Calculated properties

Within DFT-PBE, Zr substituting for Y (site 2 of 2) in Y2TaNbO8 (C2) (1 in 4) is found to have a net spin magnetic moment per cell of 1 μ_B and a largest local magnetic moment (spin contribution) of 0.307 μ_B.
Within PBE+U, a substitutional tin impurity at the magnesium site (SnMg) in MgMnO3 (R-3, no. 148) (site fraction 1/8) is found to have a net spin magnetic moment per cell of 2 μ_B and a largest local magnetic moment (spin contribution) of 3.634 μ_B.
Within PBEsol+U, a substitutional bismuth impurity at the vanadium site (Bi_{V}) in HfVO4 (Pmn2_1, no. 31) (site fraction 1/4) is found to have a net spin magnetic moment per cell of 2.001 μ_B and a largest local magnetic moment (spin contribution) of 1.051 μ_B.
Within revTPSS, a neutral zinc monovacancy (VZn) (site 2 of 2) in MgZn2O3 (R3, no. 146) (calculated in a cell of 24 atoms) is found to have a net spin magnetic moment per cell of 1.92 μ_B and a largest local magnetic moment (spin contribution) of 0.324 μ_B.
Within DFT-PBE, the neutral hydrogen interstitial (H_{i}) in CoNiAl2 (P4/mmm, no. 123) (calculated in a cell of 32 atoms) (remark: doubtful) is found to have a net spin magnetic moment per cell of 4.474 μ_B.
Within PBE+U, a neutral lithium monovacancy (VLi) (site 3 of 5) in Li5CuCl6 (P3m1, no. 156) (calculated in a cell of 36 atoms) is found to have a net spin magnetic moment per cell of 1 μ_B and a largest local magnetic moment (spin contribution) of 0.218 μ_B.
Within DFT-r2SCAN, a substitutional lead impurity at the scandium site (PbSc) in ScBiO3 (R3c, no. 161) (site fraction 1/6) is found to have a net spin magnetic moment per cell of 1 μ_B and a largest local magnetic moment (spin contribution) of 0.224 μ_B.
Within rVV10, a substitutional iodine impurity at the sulfur site (IS) (site 3 of 5) in ordered Hf0.75Zr0.25S1.25Se0.75 (Pm, no. 6) (site fraction 1/10) (remark: doubtful) is found to have a net spin magnetic moment per cell of 0.331 μ_B and a largest local magnetic moment (spin contribution) of 0.066 μ_B.
Within DFT-r2SCAN, a neutral native zinc interstitial (Zn_{i}) in MnZnS2 (Cm, no. 8) (calculated in a cell of 32 atoms) is found to have a net spin magnetic moment per cell of 1.938 μ_B and a largest local magnetic moment (spin contribution) of 4.086 μ_B.
Within RPBE, a substitutional nickel impurity at the zinc site (NiZn) in ordered Mg0.5Zn0.5O (P3m1, no. 156) (site fraction 1/9) is found to have a net spin magnetic moment per cell of 2 μ_B and a largest local magnetic moment (spin contribution) of 1.584 μ_B.
A substitutional tellurium impurity at the bromine site (TeBr) in PbFCl-type SrFBr (site fraction 1/8) was studied in DFT-r2SCAN, where its net spin magnetic moment per cell equals 0.998 μ_B and its largest local magnetic moment (spin contribution) equals 0.424 μ_B.
A neutral sulfur monovacancy (VS) (site 1 of 3) in ZrSSe (P3m1, no. 156) (calculated in a cell of 36 atoms) was studied in r2SCAN+D3(BJ) (remark: doubtful: the moment doesn't fit the electron count, so bands are partly filled on this k-mesh), where its net spin magnetic moment per cell equals 1.777 μ_B and its largest local magnetic moment (spin contribution) equals 0.193 μ_B.